With DFT-PBEsol, we obtain for rock-salt ZnO with 1 Be for Zn in 16 formula units (stress-free, space group R3m, pseudocubic axes a ≤ b ≤ c) (remark: the same calculation in PBEsol on the r2SCAN+rVV10 structure missed its lab check; the gap is narrow, which makes responses unsure) a high-frequency dielectric constant along a of 5.25, an electronic dielectric constant ε_∞ along b of 5.25 and a clamped-ion dielectric constant in the c direction of 5.25. With HSE06+D3(BJ), we obtain for a W vacancy near the interface of amorphous Al2O3 on monolayer WSe2 (3.2 Å into the monolayer WSe2 from interface 2, at a site bonded to 6 Se, Fermi level at the VBM of monolayer WSe2, against bcc W) (remark: one site in one model; includes a wider rearrangement of the stack; the carrier is trapped on other atoms nearby; not converged with the cell's size; a broken-symmetry spin state; a hybrid's energy for a metal is a doubtful reference; not checked against measurements) a defect formation energy in charge state -3 of 8.58 eV. Calculations on the band of the antisymmetric stretch of H bonded to Ru and Si (mixed with the symmetric stretch of H bonded to Ru and Si; bend of SiH bonded to three Ru; one mode per cell) at the reacting site before the step Cl* + SiH3* → SiH3Cl (earlier: SiH3Cl dissociates at its bond to Cl) on clean (0001) surface of ruthenium (1.0 nm² surface cell) with DFT-PBEsol (remark: such values missed their lab check in r2SCAN+rVV10) yield a harmonic wavenumber of 773 cm^-1. Calculations on Zr substituted for Al at the (211) twin boundary of θ-phase CuAl2 (Al substitutional site, 1.5 Å off the boundary plane, 1 solute/0.74 nm²) with DFT-r2SCAN (remark: not checked against measurements) yield a ΔE_seg from a substitutional site in bulk CuAl2 (negative = attractive) of -0.13 eV.